DFT results

Calculations on GaPdIr₂ in P4/mmm with r²SCAN (remark: doubtful: the cell is unstable against strain in DFT) yield an elastic stiffness coefficient c11 of 437.4 GPa, an elastic stiffness coefficient c12 of 91.84 GPa, an elastic stiffness coefficient c13 of 238.2 GPa, an elastic stiffness coefficient c33 of 312.3 GPa and an elastic stiffness coefficient c44 of 164.1 GPa.

With PET-OMAD-S (machine-learned potential), we obtain for Sn₃IrLa in I4mm an elastic stiffness coefficient c11 of 117.7 GPa, an elastic stiffness coefficient c12 of 64.43 GPa, an elastic stiffness coefficient c13 of 67.21 GPa, an elastic stiffness coefficient c33 of 135.8 GPa and an elastic stiffness coefficient c44 of -13.47 GPa.

Calculations on Pt₂HfB₂ in I4/mmm with MACE-MPA-0 (machine-learned potential) (remark: doubtful: the cell is unstable against strain in DFT) yield an elastic stiffness coefficient c11 of 190.0 GPa, an elastic stiffness coefficient c12 of 314.9 GPa, an elastic stiffness coefficient c13 of 158.8 GPa, an elastic stiffness coefficient c33 of 363.9 GPa and an elastic stiffness coefficient c44 of 91.93 GPa.

With MACE-MPA-0 (machine-learned potential), we obtain for Ga₂Cr in P6/mmm an elastic stiffness coefficient c11 of 113.7 GPa, an elastic stiffness coefficient c12 of 116.1 GPa, an elastic stiffness coefficient c13 of 28.09 GPa, an elastic stiffness coefficient c33 of 100.5 GPa and an elastic stiffness coefficient c44 of 35.69 GPa.